Calculated properties

triclinic V7S8 in P-1, no. 2 by r2SCAN meta-GGA -> C24 5.3 GPa, C25 4.4 GPa, C26 -0.1 GPa, C34 -0.2 GPa, C35 0.9 GPa, C36 -1.2 GPa
Cu5O4(AsO4)2 in P-1 by r2SCAN meta-GGA -> C45 2.4 GPa, C46 13.8 GPa, C56 -1.9 GPa
triclinic Sr2FeN2 in P-1, no. 2 by r2SCAN meta-GGA -> C24 -0.4 GPa, C25 1.4 GPa, C26 -10.6 GPa, C34 1.1 GPa, C35 -7.1 GPa, C36 2.7 GPa
orthorhombic Ca3Mg2Al9 in Immm, no. 71 by r2SCAN meta-GGA -> C11 104 GPa, C12 50.8 GPa, C13 29.9 GPa, C22 82.7 GPa, C23 37.5 GPa, C33 85.7 GPa